Simulation summary

crystal  space group  system  method  remark  highest Γ-point phonon frequency [cm-1]
Ag-Cu compound AgCu8  No. 139  +1.6% biaxial strain in the (001) plane  PET-OMAD-S (machine-learned potential)  without LO-TO splitting  251